DFT results

compound & case & theory & kinetic energy of the struck atom (at 442.96 fs) [eV] & kinetic energy of the struck atom (at 663.37 fs) [eV] & kinetic energy of the struck atom (at 996.73 fs) [eV] \\
\hline
tungsten disulphide (WS2) & S primary knock-on atom (PKA), 2H phase, CN = 3 (W), 150-atom supercell, T = 0 K, r2SCAN+rVV10 lattice parameters, v₀ ∥ [0.7 0.3 -1 0.48], 31° from a bond axis, miss distance 0.8 Å to the S atom 4.4 Å ahead, single MD trajectory, 56.3 eV PKA & r²SCAN molecular dynamics & 1.39 & 0.17 & 0.19 \\